Within GGA-PBEsol, Co2NiRuSi8 [P4/mmm] is found to have a density of states within about 0.4 eV of the Fermi level of 0.402 states/eV per atom.
IrSn2 [Fm-3m] was studied in GGA-PBE, where its density of states within about 0.4 eV of the Fermi level equals 0.446 states/eV per atom.
Within TPSS, a Sn-on-Sb substitution (SnSb) in SrCuSb [P6_3/mmc] (1/8 substitution) is found to have a density of states within about 0.4 eV of the Fermi level of 0.154 states/eV per atom.
Within rVV10, a Cl-on-Se substitution (ClSe) (3-fold site) in Cu3Co3S4Se2 [P3m1] (with 16.7% chlorine) is found to have a density of states within about 0.4 eV of the Fermi level of 0.762 states/eV per atom, a spin polarisation near the Fermi level of -3.85 % and a largest spin moment on one atom of 0.698 μB.